triclinic Ge4Se3S (P-1), bromine at the selenium position, alloy with ordered site occupancy, 2i crystallographic site with 3 adjacent germanium atoms, 2.56 Å away on average / HSE06 / distance from the Br atom to its nearest neighbour, Ge (charge +1) 2.64 Å / displacement of the Br atom from the lattice site (charge +1) 0.11 Å / distance from the Br atom to its nearest neighbour, Ge (charge -1) 2.62 Å / displacement of the Br atom from the lattice site (charge -1) 0.06 Å